Relaxed structures from a DFT study of an ordered monolayer of the alcohol C18H38O (R-OH → RO* + H*, R = octadecyl, H* on a surface anion) on bare rutile SnO2(110)

They can include metastable forms, forms that only their symmetry keeps from distorting, and reference structures, such as a clean host or a free molecule. Many lattices were held, and may come from another functional. Learned potentials proposed many of the starting structures, and made any amorphous part.

A slab (36 C, 76 H, 50 O and 24 Sn atoms), relaxed in rev-vdW-DF2 with the first 36 atoms held:
186
Lattice="7.8635 5.4987 0 -3.8451 5.4987 0 0 0 54" pbc="T T F"
O 0.697 4.582 1
O 3.318 6.415 1
O 5.939 8.248 1
Sn -0.614 3.666 2.164
Sn 2.007 5.498 2.164
Sn 4.628 7.331 2.164
O 0.594 1.937 2.285
O 3.216 3.77 2.285
O -1.823 5.394 2.286
O 5.837 5.603 2.285
O 0.799 7.226 2.286
O 3.42 9.059 2.286
Sn 2.619 1.833 2.57
Sn 5.24 3.666 2.57
Sn 7.861 5.499 2.57
O 0.697 4.582 3.616
O 3.318 6.415 3.616
O 5.939 8.248 3.616
O 2.619 1.833 4.556
O 5.24 3.666 4.556
O 7.861 5.499 4.556
Sn 0.696 4.582 5.634
Sn 3.317 6.415 5.634
Sn 5.939 8.248 5.634
O 0.139 2.589 5.745
O 2.76 4.421 5.745
O -1.367 4.743 5.744
O 5.381 6.254 5.745
O 1.254 6.576 5.744
O 3.875 8.409 5.744
Sn 1.308 0.917 5.898
Sn 3.929 2.749 5.898
Sn 6.551 4.582 5.898
O 2.619 1.833 7.166
O 5.24 3.666 7.166
O 7.861 5.499 7.166
O 3.288 6.458 7.745
O -1.928 2.811 7.777
O 0.636 4.604 7.777
Sn 1.972 5.507 9.043
Sn 4.632 7.366 9.049
O 3.157 3.831 9.09
O 5.797 5.677 9.088
O 0.55 2 9.173
Sn -0.632 3.684 9.162
Sn 5.21 3.706 9.245
O 0.819 7.202 9.238
O 3.433 9.031 9.241
Sn 2.602 1.865 9.265
O -1.81 5.374 9.275
Sn 7.834 5.524 9.265
O 3.369 6.335 10.337
O 0.739 4.56 10.474
O 5.943 8.197 10.478
O 2.544 2.016 11.338
O 5.086 3.879 11.274
O 7.71 5.634 11.335
O -1.429 4.807 12.345
Sn 3.294 6.444 12.322
O 1.274 6.664 12.336
O 3.786 8.416 12.337
Sn 1.256 0.987 12.608
Sn 0.627 4.686 12.572
Sn 5.863 8.334 12.591
Sn 3.937 2.838 12.699
Sn 6.465 4.601 12.691
O 0.077 2.67 12.789
O 2.703 4.535 12.813
O 5.297 6.336 12.794
O -3.77 5.405 13.985
O -1.186 7.255 13.988
O 1.431 9.116 13.975
H -0.612 6.466 14.386
H 4.649 10.084 14.358
O 0.272 5.252 14.517
O 5.43 8.802 14.573
H 4.021 7.241 14.836
H 2.221 4.909 15.223
H 0.586 2.901 15.378
C 4.741 7.861 15.421
H 6.522 6.667 15.486
C 1.177 4.936 15.591
H 4.726 5.042 15.917
H 4.118 8.453 16.118
C 0.804 3.599 16.205
C 5.707 6.956 16.173
H 1.113 5.759 16.328
H 2.833 2.922 16.505
H 1.264 0.964 16.672
C 5.079 5.681 16.749
H -0.14 3.709 16.767
H 6.18 7.542 16.981
H 3.18 10.282 16.995
C 1.89 2.986 17.082
H 1.558 8.389 17.177
H 4.194 5.927 17.369
C 1.485 1.593 17.557
C 6.097 4.899 17.588
H -0.37 6.299 17.851
H 2.104 3.636 17.953
H -2.019 4.392 18.022
H 0.535 1.662 18.122
C 1.783 9.02 18.061
C -1.315 6.397 18.419
H 3.77 8.215 18.4
H 6.385 5.507 18.469
H 4.674 3.622 18.615
H 2.135 6.289 18.596
C -1.768 5.021 18.9
C 2.814 8.317 18.951
H 0.211 4.194 19.179
H -1.073 7.031 19.295
H -1.456 2.304 19.409
H -2.71 5.125 19.474
C 2.376 6.941 19.459
C -0.725 4.311 19.758
H 4.366 6.134 19.754
H 3.045 8.966 19.82
H 2.713 4.232 20.019
H 1.433 7.043 20.03
C -1.182 2.948 20.269
C 3.429 6.252 20.332
H 0.8 2.117 20.519
H -0.462 4.955 20.621
H 7.004 5.732 20.8
H -2.111 3.068 20.859
C 2.989 4.888 20.868
C -0.125 2.244 21.115
H 4.974 4.059 21.116
H 3.687 6.913 21.184
H -0.527 7.673 21.413
H 2.063 5.009 21.464
C -0.577 0.887 21.65
C 4.053 4.189 21.716
H -2.436 5.56 21.895
H 0.156 2.897 21.966
H 6.364 6.514 22.248
H 3.781 9.171 22.189
C 3.606 2.83 22.259
C -3.359 5.688 22.495
H 1.748 7.499 22.502
H 4.338 4.845 22.563
H 0.104 5.608 22.785
H 2.685 2.959 22.862
C 4.057 9.83 23.036
C 0.825 7.624 23.102
H 0.77 0.847 23.341
H -1.818 3.516 23.296
C 0.377 6.262 23.636
H 4.408 7.12 23.591
H 3.13 9.958 23.629
H 2.361 5.433 23.904
C 5.119 9.141 23.891
H 1.108 8.276 23.953
H 0.708 3.547 24.169
H -0.552 6.387 24.225
C 4.676 7.785 24.437
C 1.432 5.56 24.493
H -2.468 4.305 24.736
H 6.668 6.986 24.705
C 0.974 4.201 25.023
H 5.013 5.089 25.004
H 3.748 7.91 25.026
H 2.955 3.372 25.316
H 1.706 6.212 25.346
C 5.74 7.106 25.298
H 1.287 1.493 25.531
H 0.04 4.33 25.604
C 5.31 5.746 25.846
C 2.017 3.494 25.891
H 3.455 10.424 26.045
H 6.007 7.774 26.141
C 1.552 2.128 26.398
H 1.802 8.516 26.383
H 4.4 5.868 26.465
C 6.395 5.048 26.669
H -0.314 6.757 26.701
H 2.274 4.139 26.754
H 0.616 2.253 26.973
C 2.105 9.186 27.206
C -1.253 6.91 27.258
H 6.693 5.701 27.509
H -1.613 5.922 27.588
H 2.909 8.685 27.767
H 5.082 3.79 27.878
H 2.835 1.998 28.159

A slab (18 C, 38 H, 33 O and 16 Sn atoms), relaxed in rev-vdW-DF2 with the first 24 atoms held:
105
Lattice="-6.4663 3.6658 0 -5.2423 -3.6658 0 0 0 54" pbc="T T F"
O -7.167 -0.917 1
O -4.546 0.916 1
Sn -5.856 0 2.164
Sn -3.235 1.833 2.164
O -4.648 -1.729 2.285
O -9.686 -0.105 2.286
O -2.027 0.104 2.285
O -7.065 1.728 2.286
Sn -2.623 -1.833 2.57
Sn -0.002 0 2.57
O -7.167 -0.917 3.616
O -4.546 0.916 3.616
O -2.624 -1.833 4.556
O -0.003 0 4.556
Sn -7.167 -0.917 5.634
Sn -4.546 0.916 5.634
O -5.103 -1.077 5.745
O -9.231 -0.756 5.744
O -2.482 0.756 5.745
O -6.61 1.077 5.744
Sn -3.934 -2.749 5.898
Sn -1.313 -0.916 5.898
O -2.623 -1.833 7.166
O -0.002 0 7.166
O -7.151 -0.943 7.763
O -4.517 0.876 7.76
Sn -8.455 -1.842 9.076
O -9.645 -0.171 9.128
Sn -5.858 -0.025 9.07
O -7.017 1.668 9.126
O -4.674 -1.701 9.239
O -2.044 0.139 9.238
Sn -9.071 1.807 9.249
Sn -6.449 3.639 9.28
O -4.585 0.967 10.372
O -7.186 -0.884 10.475
O -8.979 1.674 11.279
O -6.382 3.54 11.363
O -5.048 -1.097 12.432
O -2.488 0.688 12.402
Sn -4.509 0.86 12.363
Sn -7.126 -0.976 12.594
Sn -10.332 0.885 12.689
Sn -7.774 2.671 12.695
O -9.216 -0.872 12.769
O -6.498 1.025 12.791
O -5.326 -3.55 14.03
O -9.074 1.805 13.956
H -5.873 -2.783 14.435
O -6.798 -1.391 14.576
H -3.897 0.999 14.796
H -8.372 -0.191 15.239
C -7.828 -1.103 15.541
H -4.234 -1.298 15.771
C -3.552 1.403 15.779
H -2.06 -0.138 16.129
H -4.467 1.796 16.258
H -7.311 -0.871 16.495
C -2.985 0.248 16.598
C -3.975 -0.902 16.769
H -11.06 0.029 16.761
H -4.915 -0.515 17.208
H -8.942 1.274 17.221
C -3.436 -2.034 17.64
H -2.692 0.64 17.592
C -10.872 0.457 17.767
H -6.266 1.416 17.796
H -5.387 -2.838 18.123
H -9.383 -0.994 18.381
H -3.202 -1.642 18.651
C -10.381 -0.641 18.709
H -6.718 -0.88 18.83
C -6.095 1.836 18.808
H -7.085 2.19 19.154
H -4.605 0.379 19.401
H -10.226 -0.213 19.72
C -5.598 0.732 19.741
C -6.555 -0.456 19.841
H -1.916 0.48 19.864
H -7.547 -0.101 20.181
H -5.067 -1.912 20.436
C -6.06 -1.559 20.776
H -5.436 1.156 20.752
C -1.775 0.918 20.872
H -8.835 1.856 20.917
H -2.774 1.275 21.188
H -6.756 3.149 21.519
H -5.899 -1.136 21.787
C -1.294 -0.17 21.832
C -2.238 -1.368 21.925
H -9.3 -0.415 21.979
H -3.242 -1.025 22.237
H -7.208 0.877 22.572
H -1.16 0.268 22.841
C -8.212 1.218 22.889
C -9.146 0.013 22.99
H -4.47 0.932 23.003
H -10.145 0.346 23.332
H -7.624 -1.401 23.581
C -8.626 -1.081 23.923
H -8.077 1.662 23.895
C -4.312 1.374 24.002
H -5.303 1.657 24.394
H -3.904 0.586 24.655
H -8.481 -0.658 24.934

A slab (18 C, 38 H, 33 O and 16 Sn atoms), relaxed in rev-vdW-DF2 with the first 24 atoms held:
105
Lattice="5.2423 3.6658 0 -3.8451 5.4987 0 0 0 54" pbc="T T F"
O 0.697 4.582 1
O 3.318 6.415 1
Sn -0.614 3.666 2.164
Sn 2.007 5.498 2.164
O 0.594 1.937 2.285
O 3.216 3.77 2.285
O -1.823 5.394 2.286
O 0.799 7.226 2.286
Sn 2.619 1.833 2.57
Sn 5.24 3.666 2.57
O 0.697 4.582 3.616
O 3.318 6.415 3.616
O 2.619 1.833 4.556
O 5.24 3.666 4.556
Sn 0.696 4.582 5.634
Sn 3.317 6.415 5.634
O 0.139 2.589 5.745
O 2.76 4.421 5.745
O -1.367 4.743 5.744
O 1.254 6.576 5.744
Sn 1.308 0.917 5.898
Sn 3.93 2.749 5.898
O 2.619 1.833 7.166
O 5.24 3.666 7.166
O 0.725 4.544 7.76
O 3.337 6.381 7.763
Sn -0.59 3.66 9.07
O -1.767 5.341 9.118
Sn 2.004 5.473 9.078
O 0.83 7.155 9.127
O 0.57 1.969 9.245
O 3.195 3.803 9.246
Sn 1.419 9.131 9.246
Sn -1.213 7.312 9.285
O -1.969 2.823 10.372
O 0.673 4.607 10.474
O -3.721 5.321 11.276
O -1.15 7.205 11.368
O 0.11 2.535 12.437
Sn -1.913 2.742 12.365
O 2.83 4.434 12.371
Sn 0.757 4.501 12.597
Sn -2.551 6.34 12.709
Sn 0.14 8.233 12.685
O -1.315 4.655 12.815
O 1.32 6.501 12.787
O 2.523 1.951 14.002
O 5.192 3.704 13.957
H 1.933 2.751 14.372
O 1.099 3.987 14.588
H 2.768 5.224 14.944
H 0.479 6.472 15.206
C 1.857 4.844 15.466
H -2.502 3.7 15.934
C 1.057 6.01 16.021
H 4.527 3.233 16.175
H 2.234 4.2 16.283
H 0.316 5.636 16.748
C 1.954 7.071 16.66
H -0.388 1.997 16.995
H -2.319 5.947 16.956
C 1.189 8.327 17.069
H 2.485 6.649 17.535
C -3.153 5.743 17.659
H 0.4 8.066 17.801
C -0.05 1.547 17.949
H 1.691 2.82 18.128
H -0.398 4.272 18.152
H 4.274 4.991 18.529
H -2.687 5.37 18.592
C 0.791 2.561 18.722
C 0.029 3.834 19.074
H 1.766 5.119 19.153
H -0.287 6.587 19.188
H 1.17 2.091 19.651
H -0.84 3.577 19.713
C 0.889 4.876 19.786
C 0.136 6.161 20.117
H 3.795 3.484 20.171
H 1.892 7.423 20.182
H 1.302 4.44 20.716
H -0.734 5.924 20.76
C 1.007 7.205 20.812
C 4.118 3.01 21.117
H -1.377 2.09 21.307
H 0.648 0.558 21.363
H 3.188 2.786 21.674
H 1.404 6.781 21.753
C 4.961 3.996 21.923
C -1.008 1.633 22.246
H -1.236 4.389 22.35
H 0.771 2.847 22.388
H 3.332 5.074 22.848
H 1.442 9.011 22.864
C -0.136 2.642 22.991
C -0.844 3.962 23.292
H 0.948 5.163 23.332
H -1.029 6.758 23.312
H 0.224 2.192 23.936
H -1.73 3.771 23.929
C 0.062 4.99 23.972
C -0.64 6.32 24.245
H 0.04 7.056 24.703
H 0.448 4.568 24.918
H -1.496 6.185 24.926

A slab (18 C, 38 H, 33 O and 16 Sn atoms), relaxed in rev-vdW-DF2 with the first 24 atoms held:
105
Lattice="-6.4663 3.6658 0 -5.2423 -3.6658 0 0 0 54" pbc="T T F"
O -7.167 -0.917 1
O -4.546 0.916 1
Sn -5.856 0 2.164
Sn -3.235 1.833 2.164
O -4.648 -1.729 2.285
O -9.686 -0.105 2.286
O -2.027 0.104 2.285
O -7.065 1.728 2.286
Sn -2.623 -1.833 2.57
Sn -0.002 0 2.57
O -7.167 -0.917 3.616
O -4.546 0.916 3.616
O -2.624 -1.833 4.556
O -0.003 0 4.556
Sn -7.167 -0.917 5.634
Sn -4.546 0.916 5.634
O -5.103 -1.077 5.745
O -9.231 -0.756 5.744
O -2.482 0.756 5.745
O -6.61 1.077 5.744
Sn -3.934 -2.749 5.898
Sn -1.313 -0.916 5.898
O -2.623 -1.833 7.166
O -0.002 0 7.166
O -7.188 -0.891 7.761
O -4.575 0.959 7.76
Sn -8.477 -1.809 9.073
O -4.69 -1.664 9.128
Sn -5.882 0.007 9.067
O -2.075 0.165 9.131
O -9.66 -0.134 9.238
O -7.048 1.694 9.241
Sn -5.262 -3.641 9.251
Sn -2.643 -1.806 9.283
O -4.512 0.857 10.368
O -7.145 -0.943 10.472
O -5.354 -3.51 11.285
O -2.715 -1.711 11.367
O -9.3 -0.745 12.403
Sn -4.585 0.965 12.356
O -6.608 1.134 12.421
Sn -7.214 -0.853 12.592
Sn -4.007 -2.723 12.701
Sn -1.316 -0.846 12.698
O -2.577 0.811 12.745
O -5.121 -0.955 12.811
O -5.259 -3.652 13.971
O -9.015 1.722 14.028
H -8.484 0.937 14.438
O -7.546 -0.367 14.561
H -3.742 0.987 14.837
H -6.584 -1.993 15.427
C -7.461 -1.345 15.609
H -4.385 -1.172 15.817
C -3.451 1.439 15.808
H -4.317 2.031 16.156
H -2.155 -0.158 16.429
H -7.269 -0.785 16.544
C -4.157 -0.817 16.839
H -11.295 0.095 16.756
C -3.111 0.291 16.761
H -5.101 -0.419 17.253
H -9.176 1.308 17.28
C -3.674 -1.993 17.688
C -4.658 -3.159 17.771
H -2.924 0.698 17.774
H -6.495 1.44 17.787
H -5.641 -2.788 18.12
H -9.646 -0.953 18.39
H -3.45 -1.632 18.713
C -10.647 -0.601 18.711
C -6.358 1.874 18.798
H -6.975 -0.841 18.856
H -7.359 2.227 19.111
H -4.875 0.437 19.455
H -10.502 -0.177 19.725
C -5.878 0.789 19.763
C -6.826 -0.406 19.865
H -2.169 0.529 19.906
H -7.825 -0.058 20.192
H -5.333 -1.846 20.483
C -6.331 -1.498 20.813
H -5.743 1.233 20.77
C -2.036 0.973 20.913
H -2.607 -1.759 20.957
H -3.04 1.323 21.222
H -7.011 3.216 21.568
H -6.18 -1.065 21.823
C -1.552 -0.109 21.877
C -2.489 -1.314 21.965
H -9.541 -0.364 22.022
H -3.498 -0.976 22.268
H -7.458 0.939 22.628
H -1.426 0.33 22.887
C -8.466 1.277 22.935
C -9.397 0.068 23.032
H -4.705 0.981 23.054
H -10.4 0.4 23.365
H -7.875 -1.337 23.645
H -8.342 1.724 23.941
C -8.881 -1.02 23.976
C -4.564 1.432 24.051
H -5.56 1.714 24.428
H -4.16 0.652 24.716
H -8.748 -0.59 24.986
